{"formula": "the reaction cyclo[CH2CH2CH2CHCHCH]* → chd* + H* on W(110)", "case": "chd: 1,3-cyclohexadiene", "xc": "r2SCAN+rVV10//rev-vdW-DF2", "remark": "the same calculation in rev-vdW-DF2 missed its lab check", "forward activation barrier from the adsorbed reactant [eV]": 0.25}
{"formula": "the reaction CH3CH* → CH3* + CH* on Rh(211)", "xc": "RPBE//rev-vdW-DF2", "forward activation barrier from the adsorbed reactant [eV]": 1.12}
{"formula": "reaction [CH3][N]1[Si]2[N]([CH3])[C]12[CH3]* → cyclo[C(CH3)N(CH3)SiN(CH3)]* on Ru(10-11)", "xc": "r2SCAN+rVV10//rev-vdW-DF2", "remark": "the same calculation in rev-vdW-DF2 missed its lab check; a bond is so stretched that an adsorbate may be little more than its pieces; the barrier may be far too high, as the path may not begin at the reactant's lowest pose; further bonds break past the saddle", "forward activation barrier from the adsorbed reactant [eV]": 0.64}
{"formula": "surface reaction NH3_ads → NH2_ads + H_ads on single-crystal Mo(321)", "xc": "r2SCAN+rVV10//rev-vdW-DF2", "remark": "the same calculation in rev-vdW-DF2 missed its lab check", "forward activation barrier from the adsorbed reactant [eV]": 0.62, "TS energy vs. gas-phase reactant [eV]": -0.67}
{"formula": "reaction Hdmap* → dmap* + H* on Al/Ni-terminated NiAl(110)", "case": "Hdmap: 1-dimethylamino-2-propanol, dmap: 1-dimethylamino-2-propoxide", "xc": "optB88-vdW//rev-vdW-DF2", "remark": "the same calculation in rev-vdW-DF2 missed its lab check", "forward activation barrier from the adsorbed reactant [eV]": 0.33, "TS energy vs. gas-phase reactant [eV]": -0.88}
{"formula": "RhCl(CO)2* → RhCl(CO)* + CO* on Al/Rh-terminated RhAl(110)", "xc": "RPBE//rev-vdW-DF2", "remark": "it probably has a faster way to split", "forward activation barrier from the adsorbed reactant [eV]": 0.19, "TS energy vs. gas-phase reactant [eV]": -1.68}
{"formula": "the reaction SiH2Cl* → SiH2* + Cl* on Si-terminated NbSi2(10-12)", "xc": "RPBE//rev-vdW-DF2", "forward activation barrier from the adsorbed reactant [eV]": 0.29}
{"formula": "the reaction Ta((CH3)3CN)(N(CH3)2)3* → Ta(N(CH3)2)3* + (CH3)3CN* on Si-terminated TaSi2(10-12)", "xc": "r2SCAN+rVV10//rev-vdW-DF2", "remark": "the same calculation in rev-vdW-DF2 missed its lab check", "forward activation barrier from the adsorbed reactant [eV]": 1.09, "TS energy vs. gas-phase reactant [eV]": -1.49}
{"formula": "surface reaction CH3NCH2_ads → CH3NCH_ads + H_ads on single-crystal Cu(111)", "xc": "optB88-vdW//rev-vdW-DF2", "remark": "the same calculation in rev-vdW-DF2 missed its lab check", "forward activation barrier from the adsorbed reactant [eV]": 1.18, "TS energy vs. gas-phase reactant [eV]": 0.35}
{"formula": "splitting of chemisorbed SiClI into adsorbed SiCl and an iodine adatom on Si-terminated Mo3Si(110)", "xc": "RPBE//rev-vdW-DF2", "forward activation barrier from the adsorbed reactant [eV]": 0.17}
{"formula": "the reaction SiF2I* → SiF2* + I* on Si-terminated PtSi(011) (axes b < a < c)", "xc": "r2SCAN+rVV10//rev-vdW-DF2", "remark": "the same calculation in rev-vdW-DF2 missed its lab check", "forward activation barrier from the adsorbed reactant [eV]": 0.09}
{"formula": "surface reaction CHC_ads → CH_ads + C_ads on Si-terminated WSi2(112) in the tetragonal phase", "xc": "rev-vdW-DF2", "remark": "this method missed its lab check; a much lower path may exist", "forward activation barrier from the adsorbed reactant [eV]": 2.02}
{"formula": "SiFN(CH3)2* → N(CH3)2* + SiF* on Ni-terminated δ-Ni2Si(100) (lattice parameters b < a < c)", "xc": "r2SCAN+rVV10//rev-vdW-DF2", "remark": "the same calculation in rev-vdW-DF2 missed its lab check", "forward activation barrier from the adsorbed reactant [eV]": 1.25}
{"formula": "C2H2* ⟶ CHC* + H* dissociation on the mixed Ru/Si-terminated (110) facet of RuSi (CsCl type)", "xc": "RPBE//rev-vdW-DF2", "forward activation barrier from the adsorbed reactant [eV]": 1.27, "TS energy vs. gas-phase reactant [eV]": 0.16}
{"formula": "dissociation of adsorbed Mo(NH)(PF3)2 into adsorbed MoN(PF3)2 and H on Mo/N-terminated β-Mo2N(001)", "xc": "RPBE//rev-vdW-DF2", "forward activation barrier from the adsorbed reactant [eV]": 1.12}
{"formula": "the reaction Ir(acac)3* → Ir(CH3C(O)CC(CH3)O)(acac)2* + H* on Ir(111) precovered with 3.7 NH per nm²", "case": "1.61 nm² cell, acac: acetylacetonate", "xc": "rev-vdW-DF2", "remark": "this method missed its lab check on clean surfaces' barriers; the layer rearranges into a higher form than its reference, and a lower one may exist; the search may have missed a lower arrangement of the layer", "forward activation barrier from the adsorbed reactant [eV]": 0.58}